DFT results

We ran r²SCAN on triclinic Zn4Cu7Mn (P-1) and found that its formation energy is -0.1 eV/atom.

When tetragonal AgMg3Ba4 (P4/mmm) is calculated with r²SCAN, the formation energy is -0.1 eV/atom.

We ran r2SCAN+rVV10 on KBiTe2 (R-3m) and found that its formation energy is -0.7 eV/atom.

When tetragonal Pt5Pd2La2Sb (P4/mbm) is calculated with r²SCAN, the formation energy is -0.9 eV/atom.